Al4 Co2 Mn1 (R3̄m)
functional: r²SCAN
shear modulus: 92 GPa
Young's modulus: 227 GPa

Li1 Na2 (P4/nmm)
functional: r²SCAN
shear modulus: 4 GPa
Young's modulus: 9 GPa